Relaxed structures from a DFT study of these cases:
- a C vacancy with 2 N in place of 2 Si beside it near the interface of SiO2 on the polar faces of 4H-SiC
- a C vacancy near the interface of SiO2 on the polar faces of 4H-SiC

They can include metastable forms and reference structures, such as a clean host or a free molecule. Learned potentials proposed many of the starting structures, and made any amorphous part.

A periodic cell (C90H8N2O63Si118, charge +2, net moment 2 μB), relaxed in HSE06:
281
Lattice="11.0972 0 0 -0.4268 11.089 0 -0.8096 0.6209 25.9901" pbc="T T T"
C 4.07 4.614 0.528
C 3.179 7.607 0.648
C 4.949 1.615 0.677
C 6.166 6.843 0.727
C 8.284 9.016 0.72
C 10.866 0.098 0.792
C 7.979 1.028 0.76
C 1.902 2.363 0.796
C 10.029 3.032 0.82
C 7.047 3.872 0.807
C 0.983 5.282 0.75
C 9.199 6.05 0.833
C 0.197 8.271 0.836
C 5.321 9.799 0.808
C 2.333 10.543 0.79
Si 2.765 5.834 1.188
Si 3.644 2.879 1.255
Si 5.747 5.11 1.309
Si 4.888 8.067 1.348
Si 7.05 10.309 1.291
Si 1.474 0.643 1.405
Si 6.612 2.156 1.372
Si 0.62 3.561 1.411
Si 8.753 4.301 1.411
Si 7.866 7.304 1.362
Si 1.91 8.801 1.364
Si 9.994 9.483 1.392
Si 4.05 11.025 1.382
Si 9.651 1.347 1.522
Si -0.211 6.565 1.462
C 3.639 2.879 3.194
C 5.744 5.091 3.22
C 2.768 5.826 3.152
C 4.893 8.053 3.242
C 7.052 10.294 3.218
C 1.489 0.649 3.292
C 6.614 2.131 3.266
C 0.635 3.59 3.297
C 8.753 4.337 3.291
C -0.202 6.55 3.322
C 7.892 7.299 3.254
C 1.924 8.787 3.26
C 10.018 9.502 3.282
C 4.055 11.016 3.271
C 9.623 1.369 3.364
Si 2.358 4.109 3.834
Si 4.466 6.321 3.837
Si 6.609 8.551 3.844
Si 6.191 0.409 3.878
Si 3.206 1.158 3.873
Si 0.233 1.874 3.942
Si 8.318 2.613 3.906
Si 5.332 3.368 3.857
Si 10.459 4.822 3.916
Si 7.455 5.574 3.866
Si 1.516 7.057 3.87
Si 9.599 7.784 3.898
Si 3.625 9.288 3.881
Si 0.638 10.007 3.895
Si 8.745 10.729 3.912
C 6.194 0.397 5.788
C 3.214 1.151 5.793
C 0.23 1.873 5.828
C 8.322 2.608 5.798
C 5.341 3.358 5.773
C 2.36 4.112 5.753
C 10.454 4.825 5.81
C 7.461 5.572 5.768
C 4.475 6.322 5.754
C 1.513 7.064 5.779
C 9.605 7.787 5.786
C 6.609 8.544 5.751
C 3.629 9.286 5.79
C 0.646 10.013 5.8
C 8.747 10.732 5.798
Si 1.514 0.645 6.423
Si 9.605 1.368 6.393
Si 6.617 2.117 6.389
Si 3.634 2.882 6.376
Si 0.661 3.607 6.397
Si 8.733 4.335 6.4
Si 5.753 5.09 6.373
Si 2.78 5.831 6.391
Si -0.199 6.56 6.381
Si 7.885 7.306 6.362
Si 4.908 8.046 6.379
Si 1.929 8.792 6.413
Si 10.034 9.509 6.401
Si 7.041 10.251 6.4
Si 4.066 11.002 6.403
C 7.883 7.307 8.24
C 1.529 0.651 8.338
C 9.61 1.363 8.272
C 6.63 2.089 8.319
C 3.634 2.889 8.288
C 0.668 3.607 8.286
C 8.722 4.321 8.313
C 5.747 5.085 8.275
C 2.77 5.837 8.294
C -0.196 6.563 8.262
C 4.908 8.045 8.284
C 1.937 8.808 8.337
C 10.044 9.513 8.29
C 7.047 10.25 8.299
C 4.086 10.991 8.359
Si 4.911 1.654 8.84
Si 9.176 6.091 8.829
Si 7.933 0.858 8.939
Si 1.947 2.39 8.943
Si 10.062 3.075 8.856
Si 6.969 3.817 8.896
Si 4.043 4.616 8.919
Si 1.066 5.331 8.918
Si 6.19 6.811 8.887
Si 3.209 7.556 8.924
Si 0.219 8.28 8.911
Si 8.336 9.01 8.896
Si 5.372 9.739 8.945
Si -0.625 11.238 8.908
Si 2.391 10.53 8.967
N 8.066 0.699 10.705
C 10.065 3.026 10.719
C 9.151 6.061 10.671
N 5.517 9.63 10.717
C 6.875 3.692 10.821
C 4.03 4.646 10.818
C 1.055 5.325 10.831
C 6.189 6.812 10.783
C 3.228 7.585 10.83
C 0.21 8.26 10.801
C 8.347 8.991 10.786
C -0.607 11.239 10.798
C 2.031 2.393 10.85
C 2.449 10.512 10.969
Si 8.732 4.282 11.088
Si 7.069 10.233 11.339
Si 1.472 0.72 11.447
Si 9.577 1.349 11.407
Si 5.716 5.134 11.421
Si -0.271 6.522 11.406
Si 7.903 7.267 11.383
Si 4.946 8.088 11.428
Si 10.039 9.51 11.392
Si 3.789 2.948 11.546
Si 0.641 3.598 11.472
Si 2.756 5.852 11.466
Si 1.892 8.731 11.465
C 6.166 2.802 11.728
C 3.421 10.983 11.862
C 8.711 4.367 12.797
C 6.519 2.309 13.094
C 6.956 10.327 13.214
C 3.875 10.968 13.2
C 1.415 0.694 13.277
C 5.774 5.138 13.281
C -0.322 6.523 13.303
C 7.872 7.283 13.27
C 1.822 8.78 13.315
C 9.977 9.561 13.251
C 9.521 1.448 13.373
C 0.534 3.624 13.41
C 2.757 5.876 13.367
C 4.896 8.103 13.365
C 3.562 2.948 13.49
Si 6.088 0.519 13.728
Si 8.311 2.894 13.784
Si 10.158 4.79 13.845
Si 7.606 5.457 13.789
Si 9.562 7.818 13.842
Si 4.523 6.346 13.926
Si 1.37 7.057 13.922
Si 6.634 8.562 13.923
Si 0.562 10.045 13.897
Si 8.672 10.786 13.885
Si 3.061 1.21 13.963
Si 0.162 1.881 13.995
Si 5.289 3.492 13.984
Si 3.49 9.17 14.036
Si 2.202 4.219 14.057
C 8.657 4.381 15.107
O 5.968 0.65 15.346
H 1.204 7.132 15.366
O 4.774 6.215 15.541
O 9.504 7.964 15.461
O 6.964 8.608 15.538
O 0.618 10.213 15.531
O 8.673 10.539 15.505
O 2.927 0.98 15.567
O 0.399 1.66 15.639
O 5.54 3.682 15.586
O 3.303 8.941 15.642
O 1.934 4.494 15.658
Si 8.458 9.034 16.106
Si 1.484 0.536 16.229
H 8.62 4.384 16.192
Si 5.17 4.973 16.521
Si 6.156 0.79 16.978
H 10.375 1.837 17.099
Si 2.361 5.146 17.099
O 2.394 6.759 17.06
Si 3.033 8.246 17.12
O 7.428 1.746 17.229
O 3.85 4.589 17.353
O 4.855 1.494 17.645
O 6.242 5.36 17.643
O 5.955 10.389 17.585
O 8.754 8.987 17.66
O 4.487 8.168 17.786
O 1.196 11.506 17.816
O 9.969 1.556 17.924
O 2.037 9.115 18.035
Si 8.543 2.151 18.345
O 1.482 4.607 18.33
O 8.633 3.778 18.452
Si 5.559 9.113 18.525
O 8.912 6.488 18.65
Si 8.378 8.002 18.893
O 6.768 8.13 18.936
Si 1.457 10.329 18.943
Si 4.543 2.243 19.063
O 2.986 2.634 19.207
Si 5.865 5.066 19.241
O 5.49 3.502 19.308
Si 8.673 5.076 19.434
Si 1.877 3.711 19.646
O 8.12 1.447 19.737
H 4.801 5.934 19.735
O 0.057 10.024 19.661
O 4.917 9.668 19.876
O 7.212 5.251 20.112
O 2.521 10.666 20.128
O 4.949 1.208 20.216
O 0.532 2.986 20.169
O 9.034 8.587 20.228
O 9.79 4.837 20.564
Si 4.074 10.81 20.616
Si 10.067 9.68 20.811
O 2.431 4.645 20.872
Si 8.645 1.163 21.241
Si -0.526 3.591 21.252
O 9.214 10.971 21.277
O 9.516 2.461 21.684
O 1.067 6.694 21.772
O -0.268 8.995 22.064
O 7.338 0.947 22.187
Si 1.648 5.232 22.175
O 4.528 10.7 22.163
O 0.388 4.216 22.455
Si 0.199 7.629 22.767
Si 5.627 11.515 23.05
O 9.99 6.772 23.237
O 2.527 5.454 23.519
O 5.224 1.532 23.858
O 1.153 7.928 24.049
O 8.844 4.449 24.15
O 9.768 2.017 24.341
O 4.144 3.681 24.261
O 5.074 5.978 24.337
O 3.946 8.175 24.298
O 6.691 8.22 24.324
O 6.175 10.618 24.265
O 2.629 1.58 24.409
O 2.406 10.114 24.371
O 8.722 10.363 24.371
O 0.012 11.229 24.37
Si 9.611 5.861 24.506
Si 3.682 5.152 24.619
Si 4.092 2.184 24.774
Si 5.324 7.497 24.844
Si 2.45 8.555 24.781
Si 7.321 9.658 24.846
Si 1.512 11.312 24.933
Si 9.643 11.615 24.912
Si 8.812 3.104 25.079
O -0.079 5.648 25.331
O 7.464 2.12 25.377
O 8.582 6.753 25.396
H 1.011 2.994 25.692
H 6.266 4.479 25.702
H -0.629 8.84 25.732
H 4.483 10.434 25.705

A periodic cell (C90H8N2O63Si118, charge +1, net moment 1 μB), relaxed in HSE06:
281
Lattice="11.0972 0 0 -0.4268 11.089 0 -0.8096 0.6209 25.9901" pbc="T T T"
C 4.066 4.609 0.53
C 4.947 1.61 0.677
C 6.162 6.838 0.729
C 3.176 7.602 0.651
C 8.28 9.011 0.721
C 10.862 0.093 0.793
C 7.976 1.023 0.762
C 1.898 2.358 0.797
C 10.025 3.028 0.821
C 7.043 3.867 0.809
C 0.98 5.277 0.753
C 9.196 6.046 0.835
C 0.193 8.266 0.837
C 5.318 9.794 0.809
C 2.329 10.538 0.792
Si 2.761 5.83 1.196
Si 3.64 2.874 1.261
Si 5.744 5.104 1.315
Si 7.046 10.304 1.297
Si 1.47 0.638 1.409
Si 6.609 2.151 1.378
Si 0.616 3.556 1.416
Si 8.749 4.296 1.416
Si 7.863 7.299 1.367
Si 4.884 8.062 1.354
Si 1.906 8.796 1.37
Si 9.991 9.478 1.397
Si 4.047 11.019 1.387
Si 9.646 1.342 1.526
Si -0.214 6.56 1.467
C 3.635 2.873 3.195
C 5.74 5.085 3.222
C 2.763 5.822 3.154
C 4.889 8.047 3.243
C 7.048 10.289 3.219
C 1.484 0.643 3.292
C 6.609 2.126 3.267
C 0.63 3.585 3.297
C 8.748 4.332 3.292
C -0.206 6.545 3.324
C 7.889 7.294 3.255
C 1.92 8.782 3.261
C 10.014 9.497 3.283
C 4.051 11.01 3.271
C 9.618 1.364 3.364
Si 2.353 4.104 3.84
Si 4.462 6.315 3.845
Si 6.186 0.404 3.885
Si 3.201 1.151 3.879
Si 0.228 1.87 3.947
Si 8.314 2.608 3.913
Si 5.327 3.361 3.865
Si 10.454 4.818 3.923
Si 7.45 5.568 3.874
Si 1.512 7.052 3.879
Si 9.595 7.78 3.905
Si 6.605 8.546 3.851
Si 3.621 9.282 3.888
Si 0.634 10.002 3.902
Si 8.742 10.725 3.917
C 6.189 0.391 5.788
C 3.208 1.143 5.79
C 0.224 1.869 5.826
C 8.316 2.604 5.8
C 5.334 3.35 5.773
C 2.354 4.107 5.752
C 10.447 4.822 5.811
C 7.454 5.566 5.771
C 4.471 6.314 5.756
C 1.511 7.06 5.784
C 9.6 7.782 5.788
C 6.606 8.538 5.752
C 3.626 9.279 5.79
C 0.642 10.008 5.801
C 8.743 10.727 5.799
Si 1.508 0.641 6.431
Si 9.601 1.365 6.4
Si 6.611 2.109 6.4
Si 3.625 2.873 6.384
Si 0.654 3.604 6.402
Si 8.727 4.331 6.41
Si 5.747 5.08 6.385
Si 2.777 5.823 6.402
Si -0.202 6.557 6.39
Si 7.881 7.3 6.37
Si 4.904 8.038 6.385
Si 1.928 8.79 6.428
Si 10.031 9.505 6.41
Si 7.038 10.246 6.406
Si 4.06 10.995 6.414
C 7.879 7.3 8.243
C 1.519 0.65 8.331
C 9.603 1.36 8.273
C 6.622 2.08 8.319
C 3.62 2.876 8.28
C 0.658 3.607 8.281
C 8.714 4.318 8.316
C 5.739 5.071 8.279
C 2.77 5.826 8.299
C -0.197 6.563 8.266
C 4.908 8.034 8.282
C 1.939 8.81 8.345
C 10.04 9.51 8.292
C 7.044 10.244 8.297
C 4.08 10.981 8.353
Si 9.175 6.087 8.837
Si 7.926 0.853 8.943
Si 4.896 1.641 8.854
Si 10.055 3.074 8.863
Si 6.96 3.805 8.914
Si 4.036 4.59 8.941
Si 1.064 5.327 8.925
Si 6.186 6.796 8.894
Si 3.209 7.548 8.932
Si 0.223 8.282 8.92
Si 8.332 9.004 8.903
Si 5.368 9.729 8.948
Si -0.629 11.236 8.915
Si 1.93 2.388 8.952
Si 2.385 10.546 8.998
N 8.059 0.693 10.704
C 10.058 3.027 10.721
C 9.165 6.065 10.675
N 5.534 9.607 10.706
C 1.988 2.401 10.841
C 6.901 3.677 10.834
C 4.027 4.55 10.829
C 1.056 5.324 10.83
C 6.191 6.782 10.784
C 3.24 7.563 10.831
C 0.236 8.278 10.805
C 8.35 8.982 10.79
C -0.62 11.237 10.802
C 2.473 10.572 10.98
Si 8.737 4.284 11.098
Si 7.067 10.226 11.342
Si 1.469 0.726 11.442
Si 9.572 1.35 11.409
Si 5.697 5.095 11.42
Si -0.252 6.535 11.406
Si 7.904 7.256 11.384
Si 4.956 8.073 11.42
Si 10.045 9.509 11.393
Si 3.819 2.727 11.547
Si 0.642 3.593 11.466
Si 2.774 5.807 11.46
Si 1.941 8.777 11.456
C 6.176 2.793 11.75
C 3.39 11.331 11.838
C 8.725 4.375 12.807
C 6.552 2.324 13.121
C 6.952 10.335 13.217
C 3.874 11.009 13.201
C 1.416 0.703 13.285
C 5.777 5.133 13.282
C -0.309 6.533 13.302
C 7.878 7.285 13.271
C 1.836 8.791 13.307
C 9.981 9.565 13.253
C 9.526 1.452 13.375
C 0.54 3.627 13.411
C 2.766 5.872 13.361
C 4.905 8.101 13.352
C 3.567 2.936 13.505
Si 6.068 0.535 13.732
Si 8.324 2.9 13.796
Si 10.173 4.799 13.847
Si 7.611 5.458 13.79
Si 9.57 7.821 13.839
Si 4.528 6.348 13.914
Si 1.389 7.068 13.905
Si 6.636 8.567 13.916
Si 0.572 10.054 13.89
Si 8.673 10.792 13.882
Si 3.08 1.208 13.978
Si 0.166 1.884 13.993
Si 5.286 3.488 13.981
Si 2.22 4.211 14.045
Si 3.514 9.217 13.986
C 8.673 4.392 15.114
H 1.221 7.14 15.348
O 5.986 0.651 15.359
O 4.784 6.225 15.535
O 9.506 7.964 15.462
O 6.964 8.611 15.537
O 0.612 10.211 15.531
O 8.674 10.543 15.506
O 2.916 0.982 15.589
O 0.383 1.661 15.646
O 5.546 3.686 15.589
O 3.332 8.979 15.61
O 1.952 4.5 15.653
Si 8.459 9.037 16.097
Si 1.472 0.538 16.224
H 8.637 4.401 16.199
Si 5.18 4.981 16.509
Si 6.164 0.804 16.977
O 2.416 6.783 17.039
H 10.368 1.812 17.088
Si 2.376 5.169 17.079
Si 3.052 8.275 17.074
O 7.428 1.768 17.24
O 3.863 4.611 17.359
O 6.251 5.364 17.64
O 5.978 10.411 17.603
O 4.861 1.501 17.651
O 8.752 8.99 17.656
O 4.498 8.193 17.765
O 1.172 11.51 17.819
O 9.972 1.564 17.93
O 2.055 9.132 18.011
Si 8.548 2.16 18.347
O 1.497 4.643 18.323
O 8.641 3.786 18.472
Si 5.564 9.127 18.519
O 8.913 6.495 18.658
Si 8.376 8.011 18.888
O 6.766 8.138 18.94
Si 1.461 10.33 18.927
Si 4.541 2.256 19.06
O 2.982 2.648 19.201
Si 5.861 5.078 19.231
O 5.484 3.515 19.319
Si 8.668 5.087 19.444
Si 1.88 3.736 19.629
O 8.124 1.453 19.741
H 4.799 5.951 19.723
O 0.069 10.005 19.661
O 4.918 9.676 19.873
O 7.203 5.264 20.113
O 2.52 10.669 20.119
O 4.939 1.222 20.221
O 0.529 3.018 20.151
O 9.03 8.594 20.227
O 9.776 4.853 20.585
Si 4.072 10.818 20.608
Si 10.072 9.679 20.806
O 2.436 4.655 20.87
Si 8.654 1.166 21.24
Si -0.525 3.603 21.248
O 9.225 10.975 21.274
O 9.528 2.462 21.683
O 1.065 6.696 21.775
O -0.274 8.993 22.067
O 7.346 0.948 22.19
Si 1.651 5.235 22.174
O 4.53 10.706 22.157
O 0.394 4.216 22.453
Si 0.195 7.628 22.77
Si 5.629 11.517 23.046
O 9.987 6.769 23.24
O 2.528 5.456 23.519
O 5.226 1.533 23.857
O 8.844 4.443 24.15
O 1.149 7.925 24.052
O 9.765 2.011 24.342
O 4.136 3.677 24.261
O 5.072 5.974 24.339
O 3.941 8.168 24.3
O 6.685 8.217 24.325
O 6.173 10.615 24.26
O 2.631 1.571 24.409
O 2.401 10.108 24.372
O 8.718 10.359 24.373
O 0.01 11.226 24.371
Si 9.608 5.857 24.51
Si 3.679 5.149 24.624
Si 4.091 2.18 24.777
Si 5.32 7.492 24.85
Si 2.446 8.55 24.787
Si 7.317 9.656 24.849
Si 1.509 11.306 24.938
Si 9.64 11.611 24.916
Si 8.809 3.099 25.082
O -0.082 5.646 25.332
O 7.461 2.117 25.377
O 8.576 6.745 25.396
H 1.007 2.989 25.693
H 6.263 4.473 25.704
H -0.633 8.836 25.733
H 4.481 10.428 25.706

A periodic cell (C90H8N2O63Si118), relaxed in HSE06:
281
Lattice="11.0972 0 0 -0.4268 11.089 0 -0.8096 0.6209 25.9901" pbc="T T T"
C 4.06 4.615 0.53
C 4.942 1.615 0.678
C 6.156 6.844 0.732
C 3.17 7.609 0.652
C 8.273 9.018 0.725
C 10.856 0.1 0.796
C 7.969 1.03 0.765
C 1.892 2.364 0.796
C 10.019 3.034 0.82
C 7.036 3.872 0.81
C 0.974 5.283 0.754
C 9.189 6.051 0.836
C 0.187 8.273 0.839
C 5.312 9.8 0.811
C 2.324 10.545 0.793
Si 2.756 5.836 1.2
Si 3.634 2.879 1.266
Si 5.738 5.11 1.322
Si 7.039 10.311 1.307
Si 1.465 0.645 1.415
Si 6.603 2.157 1.385
Si 0.61 3.562 1.419
Si 8.742 4.302 1.422
Si 7.856 7.305 1.373
Si 4.878 8.069 1.361
Si 1.901 8.803 1.376
Si 9.985 9.484 1.403
Si 4.042 11.026 1.394
Si 9.639 1.349 1.532
Si -0.22 6.566 1.47
C 3.628 2.88 3.193
C 5.733 5.091 3.222
C 2.757 5.829 3.151
C 4.883 8.055 3.246
C 7.04 10.296 3.224
C 1.478 0.65 3.292
C 6.602 2.131 3.269
C 0.622 3.591 3.294
C 8.741 4.336 3.293
C -0.213 6.552 3.323
C 7.882 7.3 3.257
C 1.915 8.79 3.263
C 10.008 9.504 3.285
C 4.045 11.018 3.272
C 9.61 1.371 3.366
Si 2.345 4.112 3.842
Si 6.177 0.412 3.899
Si 3.196 1.157 3.888
Si 8.303 2.614 3.925
Si 5.32 3.367 3.874
Si 10.447 4.824 3.927
Si 7.443 5.574 3.879
Si 4.456 6.321 3.851
Si 1.506 7.06 3.883
Si 9.589 7.786 3.911
Si 6.599 8.553 3.859
Si 3.615 9.292 3.9
Si 0.629 10.008 3.908
Si 8.734 10.731 3.925
Si 0.221 1.876 3.953
C 2.344 4.116 5.739
C 6.181 0.398 5.796
C 3.201 1.15 5.789
C 0.216 1.874 5.826
C 8.302 2.607 5.807
C 5.327 3.356 5.772
C 10.439 4.828 5.809
C 7.449 5.572 5.77
C 4.466 6.321 5.756
C 1.505 7.069 5.782
C 9.594 7.788 5.789
C 6.601 8.545 5.755
C 3.622 9.292 5.797
C 0.636 10.013 5.801
C 8.736 10.732 5.802
Si 1.504 0.647 6.436
Si 9.591 1.372 6.408
Si 6.592 2.114 6.435
Si 3.615 2.882 6.391
Si 0.649 3.611 6.402
Si 8.719 4.334 6.417
Si 5.741 5.082 6.39
Si 2.77 5.828 6.402
Si -0.207 6.562 6.393
Si 7.875 7.304 6.376
Si 4.897 8.047 6.393
Si 1.925 8.798 6.435
Si 10.026 9.51 6.415
Si 7.029 10.255 6.416
Si 4.054 11.013 6.45
C 3.6 2.894 8.245
C 7.876 7.303 8.245
C 1.514 0.652 8.327
C 9.594 1.363 8.277
C 6.592 2.084 8.339
C 0.648 3.612 8.274
C 8.709 4.322 8.316
C 5.737 5.075 8.275
C 2.765 5.835 8.292
C -0.2 6.566 8.265
C 4.905 8.043 8.285
C 1.935 8.816 8.347
C 10.036 9.512 8.293
C 7.038 10.25 8.303
C 4.075 11.009 8.37
Si 9.173 6.087 8.839
Si 7.906 0.868 8.95
Si 1.931 2.396 8.942
Si 10.051 3.077 8.863
Si 6.953 3.8 8.923
Si 4.028 4.587 8.93
Si 1.064 5.327 8.922
Si 6.181 6.797 8.896
Si 3.206 7.551 8.932
Si 0.223 8.285 8.921
Si 8.327 9.009 8.905
Si -0.632 11.241 8.917
Si 4.844 1.693 9.026
Si 5.353 9.748 8.954
Si 2.391 10.556 9.006
N 8.061 0.69 10.709
C 10.067 3.022 10.72
C 9.171 6.059 10.677
N 5.538 9.604 10.71
C 1.999 2.384 10.822
C 6.913 3.676 10.838
C 4.045 4.529 10.808
C 1.065 5.315 10.825
C 6.197 6.776 10.786
C 3.247 7.551 10.828
C 0.243 8.273 10.805
C 8.353 8.978 10.791
C -0.617 11.23 10.802
C 2.478 10.569 10.984
Si 8.742 4.274 11.097
Si 7.07 10.222 11.342
Si 1.481 0.725 11.433
Si 9.579 1.345 11.405
Si 3.948 2.589 11.415
Si 5.7 5.077 11.41
Si 2.796 5.778 11.448
Si -0.241 6.526 11.402
Si 7.908 7.25 11.382
Si 4.962 8.065 11.416
Si 10.05 9.505 11.391
Si 0.667 3.574 11.455
Si 1.954 8.773 11.451
C 6.17 2.8 11.768
C 3.379 11.353 11.857
C 8.738 4.365 12.806
C 6.571 2.316 13.134
C 6.96 10.328 13.219
C 3.882 10.998 13.211
C 1.423 0.696 13.282
C 5.786 5.125 13.279
C -0.298 6.524 13.299
C 7.887 7.277 13.271
C 1.847 8.782 13.305
C 9.989 9.556 13.252
C 9.537 1.445 13.373
C 0.554 3.618 13.405
C 2.778 5.859 13.351
C 4.913 8.091 13.351
C 3.582 2.923 13.485
Si 6.074 0.532 13.73
Si 8.334 2.89 13.796
Si 10.188 4.787 13.84
Si 7.618 5.446 13.785
Si 9.581 7.811 13.833
Si 4.536 6.336 13.904
Si 1.405 7.054 13.893
Si 6.643 8.558 13.911
Si 0.584 10.048 13.882
Si 8.682 10.786 13.876
Si 3.092 1.215 13.966
Si 0.177 1.877 13.984
Si 5.281 3.475 13.964
Si 2.251 4.184 14.02
Si 3.525 9.212 13.979
C 8.688 4.385 15.111
H 1.24 7.127 15.338
O 5.997 0.634 15.363
O 4.784 6.217 15.532
O 9.515 7.956 15.46
O 6.971 8.604 15.536
O 0.62 10.199 15.527
O 8.683 10.537 15.504
O 2.923 0.974 15.584
O 0.383 1.649 15.644
O 5.559 3.677 15.58
O 1.971 4.489 15.639
O 3.341 8.972 15.61
Si 8.467 9.03 16.086
Si 1.481 0.53 16.209
H 8.655 4.397 16.197
Si 5.187 4.968 16.494
Si 6.167 0.799 16.973
O 2.426 6.771 17.042
H 10.365 1.777 17.067
Si 2.389 5.155 17.06
Si 3.058 8.264 17.065
O 7.43 1.764 17.243
O 3.875 4.601 17.359
O 4.865 1.5 17.649
O 6.257 5.354 17.632
O 8.757 8.985 17.65
O 5.979 10.412 17.616
O 4.5 8.188 17.769
O 1.177 11.5 17.81
O 9.978 1.565 17.926
O 2.06 9.117 18.011
Si 8.554 2.156 18.342
O 1.506 4.632 18.309
O 8.644 3.781 18.476
Si 5.566 9.122 18.519
O 8.919 6.493 18.659
Si 8.38 8.009 18.88
O 6.771 8.134 18.942
Si 1.467 10.323 18.915
Si 4.545 2.253 19.057
O 2.986 2.642 19.21
Si 5.86 5.075 19.218
O 5.486 3.512 19.327
Si 8.666 5.085 19.442
Si 1.882 3.736 19.619
O 8.132 1.452 19.739
H 4.8 5.949 19.711
O 0.077 10.003 19.66
O 4.924 9.664 19.881
O 0.529 3.022 20.146
O 7.2 5.265 20.107
O 2.526 10.664 20.112
O 4.945 1.216 20.215
O 9.035 8.593 20.22
O 9.771 4.852 20.589
Si 4.076 10.813 20.603
Si 10.077 9.678 20.8
O 2.433 4.659 20.863
Si 8.657 1.164 21.238
Si -0.524 3.603 21.244
O 9.228 10.973 21.272
O 9.534 2.459 21.683
O 1.061 6.695 21.774
O -0.275 8.992 22.066
O 7.347 0.949 22.187
Si 1.652 5.235 22.17
O 4.529 10.709 22.155
O 0.396 4.215 22.45
Si 0.192 7.627 22.772
Si 5.627 11.523 23.044
O 9.982 6.77 23.24
O 2.528 5.456 23.515
O 5.221 1.54 23.851
O 8.84 4.446 24.148
O 1.148 7.926 24.051
O 9.756 2.016 24.343
O 4.135 3.682 24.262
O 5.065 5.982 24.338
O 3.935 8.176 24.301
O 6.677 8.226 24.328
O 6.17 10.623 24.259
O 2.63 1.575 24.407
O 2.39 10.112 24.371
O 8.713 10.365 24.375
O 0.004 11.236 24.373
Si 9.602 5.86 24.512
Si 3.674 5.153 24.628
Si 4.089 2.185 24.78
Si 2.44 8.556 24.792
Si 5.314 7.499 24.856
Si 7.311 9.664 24.855
Si 1.504 11.313 24.943
Si 9.634 11.617 24.922
Si 8.802 3.104 25.087
O -0.087 5.655 25.331
O 7.454 2.122 25.378
O 8.566 6.747 25.395
H 1.001 2.994 25.693
H 6.256 4.478 25.706
H -0.638 8.844 25.734
H 4.476 10.434 25.708
